{"formula": "triclinic LiAgTe₂F₁₀", "sg": "P-1", "xc": "r²SCAN+D4", "density [g/cm³]": 4.70}
{"formula": "cubic AgAl₅S₈", "sg": "F-43m", "observed": "Ag0.5Al2.5S4 (alloy, spinel, Fd-3m): density = 3.26 g/cm³ (X-ray density)", "xc": "GGA-PBEsol", "density [g/cm³]": 3.25}
{"formula": "tetragonal Ta₂Nb₃Os₄", "sg": "I4/mmm", "xc": "r²SCAN", "density [g/cm³]": 15.76, "cohesive energy [eV/atom]": 7.77, "states at Fermi level [per eV per atom]": 0.62}
{"formula": "orthorhombic CaEuGd₂O₅", "sg": "Cmcm", "xc": "GGA-PBE", "density [g/cm³]": 7.08, "energy above competing phases [meV/atom]": 43, "cohesive energy [eV/atom]": 6.14, "states at Fermi level [per eV per atom]": 0.13}
{"formula": "orthorhombic MgRh₂Tl", "sg": "Cmmm", "xc": "r²SCAN", "density [g/cm³]": 11.15, "energy above competing phases [meV/atom]": 22, "cohesive energy [eV/atom]": 3.94, "states at Fermi level [per eV per atom]": 0.35}
{"formula": "cubic Ta₄Co₃Sn₄", "sg": "P-43m", "xc": "r²SCAN", "density [g/cm³]": 11.30, "energy above competing phases [meV/atom]": 216, "cohesive energy [eV/atom]": 5.37, "states at Fermi level [per eV per atom]": 0.24}
{"formula": "Te", "sg": "Cmmm", "observed": "Te (P3121): cohesive energy = 197 kJ/mol, or 2.04 eV per atom (atomisation energy); Te (hcp): density = 6240 kg/m³", "xc": "GGA-PBE", "density [g/cm³]": 6.47, "cohesive energy [eV/atom]": 2.37, "states at Fermi level [per eV per atom]": 0.59}
{"formula": "BaMg3Se4", "sg": "P-3m1", "xc": "r²SCAN", "density [g/cm³]": 4.58, "energy above competing phases [meV/atom]": 110, "cohesive energy [eV/atom]": 3.75}
{"formula": "tetragonal UHfN₂", "sg": "P4₂/mmc", "xc": "r²SCAN", "density [g/cm³]": 14.12, "energy above competing phases [meV/atom]": 98, "cohesive energy [eV/atom]": 7.05, "states at Fermi level [per eV per atom]": 0.60}
{"formula": "Li2RaTe2", "sg": "I4/mmm", "xc": "GGA-PBE", "density [g/cm³]": 5.50, "cohesive energy [eV/atom]": 3.16}
{"formula": "rhombohedral MnPoBr₆", "sg": "R-3", "xc": "r²SCAN+U+rVV10", "density [g/cm³]": 4.57, "energy above competing phases [meV/atom]": 65}
{"formula": "Mn4FeCl10", "sg": "Pnnm", "xc": "r²SCAN", "density [g/cm³]": 3.20, "energy above competing phases [meV/atom]": 11, "cohesive energy [eV/atom]": 3.54}
{"formula": "orthorhombic Tl₂PtSe₂", "sg": "Cmmm", "xc": "r²SCAN+rVV10", "density [g/cm³]": 9.74, "energy above competing phases [meV/atom]": 25, "cohesive energy [eV/atom]": 3.67}
{"formula": "monoclinic MgCr₂O₄", "sg": "P2/m", "observed": "MgCr2O4 (spinel, Fd-3m): density = 4.414 g/cm³ (calculated from cell)", "xc": "r²SCAN+U", "density [g/cm³]": 4.50, "energy above competing phases [meV/atom]": 125}
{"formula": "Mg2Cd5Te2Se5", "sg": "Imm2", "xc": "r²SCAN", "density [g/cm³]": 5.03, "energy above competing phases [meV/atom]": 17}
{"formula": "antiperovskite Li₃HS", "xc": "GGA-PBE", "density [g/cm³]": 1.63, "energy above competing phases [meV/atom]": 54, "cohesive energy [eV/atom]": 2.96}
{"formula": "PSI2Cl", "sg": "Pnma", "xc": "r²SCAN+D4", "density [g/cm³]": 3.23, "energy above competing phases [meV/atom]": 18}
{"formula": "tetragonal Cs₅GdSe₄", "sg": "P-4m2", "xc": "GGA-PBE", "density [g/cm³]": 3.68, "energy above competing phases [meV/atom]": 53, "cohesive energy [eV/atom]": 3.07}
{"formula": "tetragonal HgTcF₆", "sg": "P4/m", "xc": "r²SCAN", "density [g/cm³]": 4.78, "energy above competing phases [meV/atom]": 44, "cohesive energy [eV/atom]": 3.57}
{"formula": "cubic Li₂ZnSi", "sg": "F-43m", "xc": "GGA-PBE", "density [g/cm³]": 3.23, "energy above competing phases [meV/atom]": 23, "cohesive energy [eV/atom]": 2.49}
{"formula": "hexagonal CuTe", "sg": "P-6m2", "observed": "CuTe (Pmmn): density = 7.1 g/cm³", "xc": "HSE06", "density [g/cm³]": 6.11}
{"formula": "Sr2NF", "sg": "Fd-3m", "xc": "r²SCAN", "density [g/cm³]": 4.59, "energy above competing phases [meV/atom]": -54, "cohesive energy [eV/atom]": 4.38}
{"formula": "rhombohedral Li₄Mg₃Hg", "sg": "R3m", "xc": "r²SCAN", "density [g/cm³]": 3.25, "cohesive energy [eV/atom]": 1.64, "states at Fermi level [per eV per atom]": 0.33}
{"formula": "orthorhombic Rb₅NaSe₃", "sg": "Amm2", "xc": "r²SCAN+rVV10", "density [g/cm³]": 3.66, "energy above competing phases [meV/atom]": 14, "cohesive energy [eV/atom]": 2.75}
{"formula": "hexagonal RhSn", "sg": "P6₃/mmc", "xc": "r²SCAN", "density [g/cm³]": 9.66, "energy above competing phases [meV/atom]": 10, "cohesive energy [eV/atom]": 4.83, "states at Fermi level [per eV per atom]": 0.36}
{"formula": "rhombohedral Pa₄VSeS₄", "sg": "R3m", "xc": "r²SCAN", "density [g/cm³]": 9.49, "energy above competing phases [meV/atom]": 56, "cohesive energy [eV/atom]": 5.99, "states at Fermi level [per eV per atom]": 1.13}
{"formula": "cubic Sc₃Sb", "sg": "Pm-3m", "xc": "GGA-PBE", "density [g/cm³]": 4.69, "energy above competing phases [meV/atom]": 106, "cohesive energy [eV/atom]": 4.25, "states at Fermi level [per eV per atom]": 1.14}
{"formula": "trigonal Li₇PbBi", "sg": "P3m1", "case": "no spin", "xc": "r²SCAN", "density [g/cm³]": 4.60, "cohesive energy [eV/atom]": 2.26, "states at Fermi level [per eV per atom]": 0.12}
{"formula": "cubic LiTaNi₄", "sg": "F-43m", "case": "no spin", "xc": "r²SCAN", "density [g/cm³]": 9.81, "cohesive energy [eV/atom]": 4.84, "states at Fermi level [per eV per atom]": 0.469}
{"formula": "CrB-type YCo", "sg": "Cmcm", "xc": "r²SCAN", "density [g/cm³]": 5.87, "energy above competing phases [meV/atom]": 17, "cohesive energy [eV/atom]": 4.52, "states at Fermi level [per eV per atom]": 0.26}
{"formula": "orthorhombic ZrTaN₃", "sg": "Pnma", "xc": "r²SCAN", "density [g/cm³]": 9.83, "cohesive energy [eV/atom]": 7.05, "states at Fermi level [per eV per atom]": 0.08}
{"formula": "tetragonal Cs₂Cu₂TiSe₄", "sg": "P4₂/mcm", "xc": "r²SCAN+rVV10", "density [g/cm³]": 5.20, "energy above competing phases [meV/atom]": -61, "cohesive energy [eV/atom]": 3.99}